Calculated properties

Formula, Case, Functional, Remark, Result
aqueous Si-N acid hydrolysis of Si(OH)3-NHSiH3 (SiN cluster model) with H3O⁺, "3 additional explicit water molecules, 1 M etchant, associative mechanism", ωB97M-V/C-PCM//B3LYP-D4, this method missed its lab check, "G(reactant complex) − G(separated reactants) at 25 °C 19.4 kJ/mol; first transition-state free energy referenced to the reactants at infinite separation (silicon–oxygen bond formation, 25 °C) 25.1 kJ/mol; ΔG of the first intermediate (adduct) vs. separated reactants at 25 °C 19.1 kJ/mol; relative free energy at 25 °C of the adduct formed as the second intermediate, with the sum of the isolated reactants set to zero 37.1 kJ/mol; ΔG(separated reactants → Si-N cleavage TS3) at 25 °C 43.0 kJ/mol; free energy of the product complex with respect to the isolated reactants at 25 °C -37.1 kJ/mol"
HF attack on an In(OH)2(H2O)-NH2 cluster representing InN with In–N bond rupture in aqueous medium, "with 3 extra explicit water molecules and 1 M etchant, route where the new group first attaches to the metal", ωB97M-V/C-PCM//B3LYP-D4, this method missed its lab check; includes the metal's uptake of water; the metal may hold too few waters, "G(reactant complex) − G(separated reactants) at 25 °C -37.1 kJ/mol; first transition-state free energy referenced to the reactants at infinite separation (indium–fluorine bond formation, 25 °C) -12.1 kJ/mol; ΔG(separated reactants → intermediate) at 25 °C, with the bond still intact and a new ligand other than water on the metal -58.1 kJ/mol; ΔG of TS2 vs. separated reactants (In–N cleavage, 25 °C) -7.6 kJ/mol; free energy of the product complex with respect to the isolated reactants at 25 °C -16.4 kJ/mol"
HF/AcOH-induced Ge–Si scission in GeH2(SiH3)-SiH3 (a cluster mimicking SiGe) in aqueous medium, "3 additional explicit water molecules, 1 M preassociated etchant, direct pathway without adduct formation", LC-ωPBE-D3(BJ)/SMD//B3LYP-D4, this method missed its lab check, "G(reactant complex) − G(separated reactants) at 25 °C 25.1 kJ/mol; Gibbs free energy of the transition state (Ge–F formation, Ge–Si cleavage, 4 H transfers) relative to the separated reactants at 25 °C 173.4 kJ/mol; free energy of the product complex with respect to the isolated reactants at 25 °C 23.1 kJ/mol"
aqueous cleavage of the Si-O bond of SiF2-O in the ring SiF2O(SiH2O)3 (a cluster model of SiO2) by OH⁻, "3 additional explicit water molecules, 1 M etchant, associative mechanism", r2SCAN-D4/SMD//B3LYP-D4, this method missed its lab check, "G(reactant complex) − G(separated reactants) at 25 °C 24.8 kJ/mol; Gibbs free energy difference ΔG at 25 °C of transition state 1 (Si-O formation accompanied by H transfer) with respect to the sum of the isolated reactants 34.3 kJ/mol; free energy ΔG of the reaction intermediate referenced to infinitely separated reactants (adduct, 25 °C) -57.5 kJ/mol; ΔG of TS2 vs. separated reactants (Si–O cleavage, 25 °C) -1.9 kJ/mol; free energy of the product complex with respect to the isolated reactants at 25 °C -51.3 kJ/mol"
acid hydrolysis of the Si–C bond in Si(CH2SiH3)2F-CH2SiH3 (a cluster model of SiC or SiCO) by H3O⁺ in aqueous solution, "direct reaction in 1 M etchant without forming an adduct, 3 extra explicit solvent waters", PBE0-D3(BJ)/SMD//B3LYP-D4, "this method missed its lab check; probably too high, as the hydronium must stay beside the bond", "G(reactant complex) − G(separated reactants) at 25 °C 38.2 kJ/mol; Gibbs energy of the first transition state relative to the separated reactants (2 H transfers, 25 °C) 163.9 kJ/mol; ΔG (separated reactants → intermediate, bond uncleaved, T = 25 °C) 158.7 kJ/mol; free energy of the product complex with respect to the isolated reactants at 25 °C -41.3 kJ/mol"
neutral aqueous hydrolysis of SiH2(OH)–Ge(GeH3)3 (a cluster mimicking SiGe) at the Si–Ge bond, "pure water, 3 explicit water molecules added, direct reaction, no adduct formed", ωB97M-V/SMD//B3LYP-D4, this method missed its lab check, "G(reactant complex) − G(separated reactants) at 25 °C 17.6 kJ/mol; Gibbs free energy of the first transition state (Si–O formation, Si–Ge cleavage and H transfer) relative to the separated reactants at 25 °C 66.0 kJ/mol; ΔG of the intermediate vs. separated reactants (bond broken, new group bound to the center, 25 °C) 46.1 kJ/mol; free energy of the hydrogen-transfer transition state TS2 with respect to the isolated reactants at 25 °C 50.1 kJ/mol; free energy of the product complex with respect to the isolated reactants at 25 °C -63.4 kJ/mol"
aqueous cleavage of the Si-O bond of Si(CH3)(OH)2-OSiH3 (a cluster model of a low-k organosilicate) by HF with acetic acid, "extra explicit H2O: 3, etchant: 1 mol/L, preassociated, mechanism: associative", ωB97M-V/C-PCM//B3LYP-D4, this method missed its lab check, "G(reactant complex) − G(separated reactants) at 25 °C 21.4 kJ/mol; first transition-state free energy referenced to the reactants at infinite separation (silicon–fluorine bond formation, 25 °C) 67.1 kJ/mol; ΔG of the first intermediate (adduct) vs. separated reactants at 25 °C 57.4 kJ/mol; relative free energy at 25 °C of the adduct formed as the second intermediate, with the sum of the isolated reactants set to zero 28.3 kJ/mol; G_rel of TS3 (breaking Si···O bond, 2 H transfers, zero at separated reactants, 25 °C) 53.6 kJ/mol; free energy of the product complex with respect to the isolated reactants at 25 °C 11.4 kJ/mol"
the aqueous cleavage of the Si-O bond of Si(OH)3-OSiH3 (a cluster model of SiO2) by H3PO4 with H3O⁺, "3 further explicit waters, etchant at 1 mol/L, its parts already together, associative path", r2SCAN-D4/SMD//B3LYP-D4, this method missed its lab check, "G(reactant complex) − G(separated reactants) at 25 °C 6.2 kJ/mol; ΔG‡(TS1) relative to separated reactants (Si–O formation + 2 H transfers, 25 °C) 56.0 kJ/mol; ΔG of the first intermediate (adduct) vs. separated reactants at 25 °C 44.8 kJ/mol; free energy of the hydrogen-transfer transition state TS2 with respect to the isolated reactants at 25 °C 62.8 kJ/mol; relative free energy at 25 °C of the adduct formed as the second intermediate, with the sum of the isolated reactants set to zero 57.5 kJ/mol; Gibbs energy ΔG at 25 °C of transition state 3 (silicon–oxygen bond cleavage accompanied by hydrogen transfer) referenced to infinitely separated reactants 60.5 kJ/mol"
acid attack by aqueous H3O⁺ that hydrolyzes the Si-N bond of the Si oxynitride model cluster Si(OSiH3)(NH2)2-NHSiH3, "3 additional explicit water molecules, 1 M etchant, associative mechanism", PBE0-D3(BJ)/SMD//B3LYP-D4, this method missed its lab check, "G(reactant complex) − G(separated reactants) at 25 °C -13.9 kJ/mol; first transition-state free energy referenced to the reactants at infinite separation (silicon–oxygen bond formation, 25 °C) 9.2 kJ/mol; ΔG of the first intermediate (adduct) vs. separated reactants at 25 °C -15.3 kJ/mol; relative free energy at 25 °C of the adduct formed as the second intermediate, with the sum of the isolated reactants set to zero -9.4 kJ/mol; G(INT3, adduct) − G(separated reactants) at 25 °C -60.1 kJ/mol; Gibbs energy change from the isolated reactants to the fourth transition state (silicon–oxygen bond formation) at 25 °C -19.2 kJ/mol"
breaking of the Si-Si bond by HF2⁻ in aqueous solution (silicon below its native oxide modeled as the cluster Si(OSiH3)2(SiH3)-SiH3), "3 additional explicit water molecules, 1 M etchant, associative mechanism", ωB97M-V/C-PCM//B3LYP-D4, this method missed its lab check, "G(reactant complex) − G(separated reactants) at 25 °C 38.9 kJ/mol; first transition-state free energy referenced to the reactants at infinite separation (silicon–fluorine bond formation, 25 °C) 40.0 kJ/mol; ΔG of the first intermediate (adduct) vs. separated reactants at 25 °C 33.0 kJ/mol; Gibbs free energy ΔG at 25 °C of the second transition state, in which the Si–Si bond breaks, referenced to infinitely separated reactants 60.8 kJ/mol; ΔG(IM2) relative to isolated reactants (bond cleaved, new group on central atom, T = 25 °C) 47.1 kJ/mol; Gibbs free energy change at 25 °C from the separated reactants to the third transition state (2 H transfers) 54.4 kJ/mol"
the aqueous cleavage of the Si-O bond of Si(OH)3-OAl(OH)2(H2O) (a cluster model of a silicate of Al) by water, "3 further explicit waters, in pure water, associative path", ωB97M-V/SMD//B3LYP-D4, "this method missed its lab check; includes the metal's uptake of water; the metal may hold too few waters; forms with a further bridge, which can be much lower, were left out", "G(reactant complex) − G(separated reactants) at 25 °C -17.5 kJ/mol; Gibbs free energy difference ΔG at 25 °C of transition state 1 (Si-O formation accompanied by H transfer) with respect to the sum of the isolated reactants 53.3 kJ/mol; ΔG of the first intermediate (adduct) vs. separated reactants at 25 °C 50.8 kJ/mol; Gibbs energy ΔG at 25 °C of transition state 2 (2 hydrogen transfers) referenced to infinitely separated reactants 65.8 kJ/mol; relative free energy at 25 °C of the adduct formed as the second intermediate, with the sum of the isolated reactants set to zero 43.8 kJ/mol; ΔG(separated reactants → Si-O cleavage TS3) at 25 °C 46.8 kJ/mol"
aqueous cleavage of the Si-O bond of Si(OH)3-OSiH3 (a cluster model of SiO2) by water (helped by acetic acid), "3 additional explicit water molecules, 1 M etchant, associative mechanism", LC-ωPBE-D3(BJ)/SMD//B3LYP-D4, this method missed its lab check, "G(reactant complex) − G(separated reactants) at 25 °C 13.0 kJ/mol; first transition-state free energy referenced to the reactants at infinite separation (silicon–oxygen bond formation, 25 °C) 63.6 kJ/mol; ΔG of the first intermediate (adduct) vs. separated reactants at 25 °C 56.6 kJ/mol; free energy of the hydrogen-transfer transition state TS2 with respect to the isolated reactants at 25 °C 74.2 kJ/mol; relative free energy at 25 °C of the adduct formed as the second intermediate, with the sum of the isolated reactants set to zero 75.6 kJ/mol; G(INT3, adduct) − G(separated reactants) at 25 °C 71.0 kJ/mol"
splitting of SiF3–CH3 (a cluster mimicking low-k organosilica) at the Si–C bond by HF under aqueous conditions, "4 additional explicit water molecules, 1 M etchant, associative mechanism", ωB97M-V/C-PCM//B3LYP-D4, this method missed its lab check, "G(reactant complex) − G(separated reactants) at 25 °C 39.1 kJ/mol; Gibbs free energy difference ΔG at 25 °C of transition state 1 (Si-F formation accompanied by H transfer) with respect to the sum of the isolated reactants 50.4 kJ/mol; free energy ΔG of the reaction intermediate referenced to infinitely separated reactants (adduct, 25 °C) 35.1 kJ/mol; Gibbs energy of the second transition state relative to the separated reactants (Si-O forms, Si-C breaks and 2 H transfers, 25 °C) 150.5 kJ/mol; free energy of the product complex with respect to the isolated reactants at 25 °C -68.7 kJ/mol"
neutral aqueous hydrolysis of SiH(GeH3)2–GeH3 (a cluster mimicking SiGe) at the Si–Ge bond, "associative mechanism, in pure water, 3 extra water molecules treated explicitly", PBE0-D3(BJ)/SMD//B3LYP-D4, this method missed its lab check, "G(reactant complex) − G(separated reactants) at 25 °C 19.3 kJ/mol; ΔG of the first intermediate (adduct) vs. separated reactants at 25 °C 113.2 kJ/mol; ΔG(IM2) relative to isolated reactants (bond cleaved, new group on central atom, T = 25 °C) 102.8 kJ/mol; Gibbs free energy change at 25 °C from the separated reactants to the third transition state (2 H transfers) 103.5 kJ/mol; free energy of the product complex with respect to the isolated reactants at 25 °C -9.6 kJ/mol"
HF/AcOH-induced Si–O scission in Si(OSiH3)F2-OSiH3 (a cluster mimicking SiO2) in aqueous medium, "extra explicit H2O: 3, etchant: 1 mol/L, preassociated, mechanism: associative", ωB97M-V/C-PCM//B3LYP-D4, this method missed its lab check, "G(reactant complex) − G(separated reactants) at 25 °C 36.1 kJ/mol; first transition-state free energy referenced to the reactants at infinite separation (silicon–fluorine bond formation, 25 °C) 56.1 kJ/mol; free energy ΔG of the reaction intermediate referenced to infinitely separated reactants (adduct, 25 °C) 21.6 kJ/mol; free energy of the product complex with respect to the isolated reactants at 25 °C 55.1 kJ/mol"
cleavage by aqueous H2SO4 of the Ti–N bond in a Ti(OH)3-NHTi(OH)3 cluster modeling the oxidized surface of titanium nitride, "3 more waters included explicitly, 1 mol dm⁻³ etchant with its components already associated, metal first takes up the new ligand", ωB97M-V/C-PCM//B3LYP-D4, "this method missed its lab check; includes the metal's uptake of water; the metal may hold too few waters; forms with a further bridge, which can be much lower, were left out", "G(reactant complex) − G(separated reactants) at 25 °C -75.2 kJ/mol; first transition-state free energy referenced to the reactants at infinite separation (titanium–oxygen bond formation, 25 °C) -79.2 kJ/mol; ΔG(INT1) at 25 °C relative to separated reactants (scissile bond intact, incoming non-water ligand coordinated to the metal) -129.0 kJ/mol; G_rel(TS2) at 25 °C (Ti–O bond making, isolated reactants = 0) -88.3 kJ/mol; ΔG(IM2) relative to isolated reactants (bond unbroken, new metal-bound group other than H₂O, T = 25 °C) -125.3 kJ/mol; free energy of the product complex with respect to the isolated reactants at 25 °C -164.0 kJ/mol"